DFT results

[r²SCAN+rVV10+SOC] PbSnS2 in R-3m: formation energy = -0.55 eV per atom
[PBEsol] Sn2CdBeP4 in I-4, No. 82: formation energy = -0.13 eV per atom